DFT results

With PBEsol ΔSCF on r2SCAN+rVV10 geometries, we obtain for a surface O atom (bonded to H and 2 Hf; donating an H bond to S; 0.1 Å above the adsorbate-free surface's top heavy atom) beside reacted MeSH (split into CH3S (on Hf) and H (on O)) on bare monoclinic HfO2(-111) (coverage 0.76 per nm²) (remark: its lab check passed, but had no case like this; other products may be lower) a BE(O 1s) relative to E_vac of the surface prior to adsorption (single-line experimental calibration) of 536.86 eV and a XPS chemical shift of O 1s from the substrate component of 1.21 eV. Calculations on a surface O atom (bonded to 3 Al; 1.3 Å below the adsorbate-free surface's top heavy atom) beside intact adsorbed pyridine on pristine am-Al₂O₃ surface (coverage = 0.90/nm2) with PBEsol ΔSCF on r2SCAN+rVV10 geometries (remark: one small patch, and a learned potential made the glass; a bond of the surface opens) yield a BE(O 1s) relative to E_vac of the surface prior to adsorption (single-line experimental calibration) of 537.06 eV and a XPS chemical shift of O 1s from the substrate component of 0.17 eV. With HSE06 ΔSCF on r2SCAN+rVV10 geometries, we obtain for a surface O atom (bonded to 2 Si, and to Hf of the adsorbate; 0.5 Å below the adsorbate-free surface's top heavy atom) beside intact adsorbed Hf(NEtMe)4 on amorphous SiO2 with 4.1 F per nm² (coverage 0.69 per nm²) (remark: its lab check passed, but had no case like this; one small patch, and a learned potential made the glass; the surface is metastable, as it has a lower form) a BE(O 1s) relative to E_vac of the surface prior to adsorption (single-line experimental calibration) of 538.10 eV and a XPS chemical shift of O 1s from the substrate component of -0.70 eV.